DFT results

hexagonal Ca1 Cd2 [P63/mmc], after r2SCAN structural relaxation
functional: r²SCAN + spin-orbit coupling + Boltzmann transport with a constant mean free path
remark: the same calculation in r2SCAN missed its lab check
apparent carrier concentration from the magnitude of the mean Hall coefficient at 295 K: 0.730 ×10²² cm⁻³
carrier Hall mobility normalised to a mean free path of 1 nm at 295 K: 4.54 cm2/V·s

elementary step CH3C(CH)CH2* → CH3C(CH)CH* + H* at the Al/Sc-terminated (111) surface of Al3Sc
functional: r²SCAN+rVV10//rev-vdW-DF2
remark: not checked against measurements
reaction energy with each species adsorbed separately: -0.48 eV

formation of [ReO3(HO2)(H2O2)(H2O)] from [ReO2(O2)(OH)(H2O)] and H2O2 in aqueous solution, ligand, in any protonation state: peroxide
functional: LC-ωPBE-D3(BJ)/SMD//B3LYP-D4 with no outer waters
remark: not checked against measurements, and ωB97M-V/SMD's mean absolute error on binding constants is 8.1 log units
log10 equilibrium constant (25 °C): -4.3

otherwise H-passivated Si(001)-2×1 surface with rebonded SB steps, reaction NH3(g) → NH2* + H* (dissociative adsorption) at two neighbouring rebonded atoms at a step's foot (bare Si and bare Si), in-plane supercell area 4.73 nm²
functional: r²SCAN+rVV10
transition-state interatomic distance of the N–Si bond made in the reaction: 1.85 Å
transition-state interatomic distance of the H–Si bond made in the reaction: 1.86 Å
d(N–H) at the TS (bond cleaved): 1.38 Å
lower bound on the size of the imaginary frequency along the reaction coordinate at the TS: 1273 cm^-1

elementary step Al(CH3)3Cl* → Al(CH3)3* + Cl* at the Al/Ni-terminated (110) surface of NiAl
functional: rev-vdW-DF2
remark: this method missed its lab check; only an estimate, as no saddle converged
transition-state energy relative to the adsorbed reactant: 0.25 eV

gaseous trifluoroiodomethane (CF3I), I atom (bonded to C), isolated molecule
functional: HSE06 ΔSCF on r²SCAN+rVV10 geometries
EB(I 3d5/2) (E_vac = 0, calibrated to one experimental line): 627.70 eV
I 3d5/2 core-level shift with respect to H-bound I in gaseous HI: 0.14 eV

amorphous phase of In-Ga-Zn-O with 1:1:2 cation stoichiometry, Zn atom (bonded to 4 O at 1.85 to 2.38 Å), defect-free quenched configuration #5
functional: HSE06 on r²SCAN geometries
remark: such values missed their lab check; a learned potential made the glass
⁶⁷Zn C_Q: -42.4 MHz

non-crystalline Ga2O3, Ga atom (bonded to 5 O at 1.86 to 2.03 Å), defect-free quenched configuration #4
functional: DFT-r2SCAN
remark: such values missed their lab check; a learned potential made the glass
⁷¹Ga quadrupole coupling C_Q (eQV_zz/h): 11.5 MHz
electric field gradient asymmetry parameter: 0.87

initially bare Mo(110), after adsorbing 7.2 F per nm², reaction F(g) → F(surface), 0.84 nm² cell
functional: RPBE//r²SCAN+rVV10
remark: r2SCAN+rVV10 missed its lab check
coverage-averaged reaction energy, 0 → this coverage: -4.67 eV

amorphous Al2O3 with 7.2×10¹⁴ OH/cm², reaction O-H* + AlMe3 → O-AlMe2* + CH4 (AlMe3 = trimethylaluminium) at a full inhibitor layer of (dimethylamino)trimethylsilane (bound by SiMe3(NMe2) + H* → SiC3H9* + C2H7N; 2.7 per nm²), less one molecule per cell,, in-plane cell area 1.11 nm²
functional: HSE06-D3(BJ)//r²SCAN+rVV10
remark: not checked against measurements; one patch of a glass that a learned potential made; the slab has a lower form
transition-state energy referenced to the reactants at infinite separation: -1.55 eV
Ea from the adsorbed state: 0.28 eV
shift of the transition-state energy by the inhibitor, inhibited less uninhibited surface, each at its best site: -0.10 eV
adsorbed-product state energy with respect to the isolated reactants: -3.66 eV
reaction energy from the separated reactants to the separated products: -3.39 eV

monoclinic hafnium(IV) oxide, Ti atom occupying a Hf lattice site, charge -1, spin 1/2, about C1 symmetry, nucleus: Hf with 7 O at 2.07 to 2.26 Å, 3.42 Å from the atom with the most spin
functional: DFT-HSE06
remark: hardly checked against measurements for such a metal; the isotropic part lacks core polarization
hafnium-177 hyperfine interaction tensor eigenvalue closest to zero: 4.38 MHz
hafnium-177 hyperfine interaction tensor eigenvalue with the middle absolute value: 4.71 MHz
¹⁷⁷Hf principal hyperfine coupling constant (largest in magnitude): 4.84 MHz

Ru substituting for Ti at the (011) twin boundary in C54 TiSi2, one solute atom per 1.13 nm², with a the shortest axis and c the longest
functional: DFT-PBEsol
remark: not checked against measurements
Rice-Wang change in work of separation per solute atom, solute at its most stable site on either fracture surface (negative if embrittling): -0.80 eV

isolated system of one neutral beryllium atom and one neutral indium atom, lowest electronic state found, relative to the separated-atom limit
functional: scalar-relativistic r²SCAN
remark: not checked against measurements
interatomic potential at 0.125 Å: 8974.5 eV
interatomic potential at 0.15 Å: 6532.0 eV
interatomic potential at 0.2 Å: 3879.4 eV
interatomic potential at 0.25 Å: 2474.9 eV
interatomic potential at 0.3 Å: 1634.8 eV
interatomic potential at 0.35 Å: 1118.5 eV

gas-phase reaction Si(NEt2)4 → SiH(NEt2)3 + EtN=CHMe
functional: ωB97M(2)//PBE0-D3(BJ)
remark: not checked against measurements
enthalpy of reaction at 298 K: 146.5 kJ/mol

one Co adatom at the A step of Cu(111), the step with a square microfacet
functional: transition-state theory on PBEsol with r²SCAN+rVV10's prefactor
remark: the same calculation in r2SCAN+rVV10 missed its lab check on barriers
k_edge per path for hopping along the step foot (T = 25 °C): 240000 s⁻¹
k_edge per path for hopping along the step foot (T = 100 °C): 6.9e+06 s⁻¹
k_edge per path for hopping along the step foot (T = 250 °C): 3.1e+08 s⁻¹
k_edge per path for hopping along the step foot (T = 400 °C): 2.6e+09 s⁻¹

gas-phase electron-impact dissociative ionization e + HfCl2(OH)2 → HfCl2(OH)⁺ + OH + 2e
functional: r²SCAN-D4//ωB97X-D3(BJ)
remark: not checked against measurements
reaction threshold energy from thermochemistry at 0 K: 12.98 eV

amorphous In-Ga-Zn oxide (In:Ga:Zn = 1:2:1), O atom (neighbours Zn at 1.90 Å (which has 5 O), Zn at 1.96 Å (4 O), In at 2.11 Å (6 O), In at 2.33 Å (5 O); 2.55 Å from the defect) at an O vacancy holding two H (charge 0; as two H on metals; the missing O was bonded to 1 In, 2 Ga and 1 Zn; nearest metals Zn at 1.9 Å, Ga at 2.0 Å, In at 2.2 Å, Ga at 3.0 Å and Ga at 3.2 Å)
functional: r²SCAN ΔSCF
remark: not checked against measurements; a learned potential made the glass; includes a lasting rearrangement of the glass
O 1s core-level binding energy shift relative to the O average in the defect-free film: -0.78 eV

amorphous SiO2 with 4.1×10¹⁴ OH/cm², (2,4-dimethylpentadienyl)(ethylcyclopentadienyl)ruthenium adsorbed on a full inhibitor layer of (dimethylamino)trimethylsilane (bound by SiMe3(NMe2) + H* → SiC3H9* + C2H7N; 2.8 per nm²), less one molecule per cell,, in-plane cell area 1.45 nm²
functional: r²SCAN+rVV10
remark: one patch of a glass that a learned potential made; the slab has a lower form
closest Ru···H contact, Ru of the molecule to H of an inhibitor: 3.07 Å
height of the precursor Ru atom above the topmost heavy atom of the undisturbed layer: 1.3 Å
adsorbate net charge from Bader analysis: 0.01 e

Si3Ge:Te (P-4m2, 12.5% of Ge sites, [Te] = 1.5×10²¹ cm⁻³), ordered alloy, periodically repeated neutral dopants, lattice constants fixed at the undoped r2SCAN values, no SOC
functional: HSE06 on r²SCAN geometries
remark: this method missed its lab check
computed electron-induced band gap change in the pristine host (jellium model, equal carrier density): -0.111 eV

the aqueous cleavage of the Si-O bond of Si(OH)3-OCH3 (a cluster model of deposited SiO2) by HF with H3O⁺, 3 further explicit waters, etchant at 1 mol/L, its parts already together, associative path
functional: ωB97M-V/C-PCM//B3LYP-D4
remark: this method missed its lab check; the change with temperature is unreliable
lg(k/s⁻¹) per bond from Eyring theory at 80 °C and c(preassociated etchant) = 1 mol/L: 2.1

gas-phase reaction AlH2(SiMe3) → AlH + SiHMe3
functional: r²SCAN-D4//PBE0-D3(BJ)
remark: not checked against measurements
enthalpy of reaction at 298 K: 116.0 kJ/mol

MoO(H2O)(NH)* dissociation to MoO(NH)* + H2O* on β-Mo2N(001) (Mo/N termination)
functional: r²SCAN+rVV10//rev-vdW-DF2
remark: this method puts whole depositions too far uphill
reaction energy with each species adsorbed separately: -0.01 eV

glassy AlN, reaction Al-N + HCl → Al-Cl + H-N of one molecule with one Al-N bond, attack at the Al of one AlN4 unit, on a typical 1.89 Å bond whose leaving N is shared by 4 Al at 100°, 121° and 122° to it
functional: PBE0-D3(BJ) on r²SCAN+rVV10 geometries
remark: a learned potential made the glass
computed zone-centre energy gap of the cell prior to the molecule's arrival: 4.14 eV

gaseous HfF(NH3), name: amminefluorohafnium
functional: binary-encounter-Bethe (BEB) theory on Hartree-Fock orbitals with an ωB97M-V threshold
remark: not checked against measurements; its ionization threshold is unsure; Hartree-Fock's electronic state may differ from DFT's
total electron ionization cross section at 50 eV: 9.95 Å²
total electron ionization cross section at 70 eV: 10.0 Å²
total electron ionization cross section at 100 eV: 9.48 Å²
total electron ionization cross section at 200 eV: 7.43 Å²
total electron ionization cross section at 500 eV: 4.39 Å²
total electron ionization cross section at 1000 eV: 2.67 Å²